C₁₆H₆S₆ (C2/c) by r²SCAN + SOC → SOC-corrected r2SCAN band gap 1.58 eV